Computed values

r2SCAN+rVV10 gives a free-standing (010) slab of polar orthorhombic (Pca21) HfO2 with 2 cation layers (P ∥ c, 2 × (O → 2 F) per face, 26 Å² cell) (remark: the same calculation in HSE06 missed its lab check; it may have no barrier to the lower form; only metastable; the k-mesh can miss a band edge) an ionization energy from the bulk VBM averaged over both surfaces of 10.02 eV. r2SCAN+rVV10 predicts that an unsupported 6-cation-layer Hf0.5Zr0.5O2 (100) slab cleaved from the antipolar Pbca phase (indices defined for lattice constants 10.0, 5.2, 5.1 Å, hafnium and zirconium occupying alternate planes, double-sided adsorption with 2 HF per side in a 27 Å² cell) (remark: the same calculation in HSE06 missed its lab check; sensitive to the arrangement of H; the k-mesh can miss a band edge) has an ionization energy from the bulk VBM averaged over both surfaces of 8.05 eV.